Computed values

- RbZnScN₂ (space group #115): MACE-MPA-0 (machine-learned potential) second-order elastic constant C44 6.14 GPa, Poisson's ratio (Voigt–Reuss–Hill average) 0.314
- GeSi₉ (space group #160): SevenNet-0 (machine-learned potential) second-order elastic constant C44 42.55 GPa, Poisson's ratio (Voigt–Reuss–Hill average) 0.284, empirical Vickers hardness estimate 6.906 GPa, speed of sound (longitudinal, polycrystalline) 7.624 km/s, transverse sound velocity vt of the polycrystalline aggregate 4.184 km/s, Debye temperature from elastic constants 505.9 K